crystal & symmetry & case & method & computed band-gap energy [eV] & measured \\
\hline
fluorite-type SrCl2 & Fm-3m & +1% biaxial strain in the (110) plane, other dimensions held & TASK & 7.8 & unstrained SrCl2 (Fm-3m): band gap 7.5 eV \\
zinc-blende CdTe & F-43m & +2.4% biaxial strain in the (001) plane & HSE06@PBE & 1.3 & unstrained CdTe (zinc blende, F-43m): band gap 1.5 eV \\